Computed values

## gaseous CrCl, name: chromium monochloride
B2GP-PLYP-D3(BJ)//ωB97X-D3(BJ) results
remark: not checked against measurements; a ground state's spin is unsure
adiabatic electron affinity: 1.06 eV
vertical electron detachment energy of the anion: 1.23 eV